DFT results

FeMn3Te4(10-10) surface (space group P-3m1), 3.5-Å-thick slab | DFT (PBEsol) | mean distance to the nearest neighbour: 2.637 Å | distance between the film's outermost nuclei: 2.533 Å | shortest distance between two atoms: 2.535 Å
Al3Ga2P4As(11-20) surface (space group R3m), 3.9-Å-thick slab | DFT (PBEsol) | mean distance to the nearest neighbour: 2.304 Å | distance between the film's outermost nuclei: 2.612 Å | shortest distance between two atoms: 2.282 Å
FeMgF4(010) surface (space group Cmmm), 3.4-Å-thick slab | DFT (PBEsol) | mean distance to the nearest neighbour: 1.966 Å | distance between the film's outermost nuclei: 2.635 Å | shortest distance between two atoms: 1.925 Å
WTiSi4(110) surface (space group F222), 4.0-Å-thick slab | DFT (PBEsol) | mean distance to the nearest neighbour: 2.542 Å | distance between the film's outermost nuclei: 2.326 Å | shortest distance between two atoms: 2.494 Å
ordered Sn0.5Ge0.5Se2 (space group P2/m), isolated sheet, N = 2 layers | r2SCAN+D3(BJ) | mean distance to the nearest neighbour: 2.599 Å | height between the outermost atoms: 9.300 Å | mean spacing of the layers: 6.195 Å
Si2CGe (space group R3m), (11-20) surface, 7.1 Å film | DFT (PBE) | mean distance to the nearest neighbour: 2.009 Å | distance between the film's outermost nuclei: 6.534 Å | shortest distance between two atoms: 1.822 Å
beta-molybdenum trioxide | DFT (PBEsol) (remark: doubtful) | mean distance to the nearest neighbour: 1.758 Å
Cr2MoGe6(001) surface (space group C222), 6.7-Å-thick slab | DFT (PBE) (remark: doubtful) | mean distance to the nearest neighbour: 2.546 Å | distance between the film's outermost nuclei: 4.757 Å | shortest distance between two atoms: 2.423 Å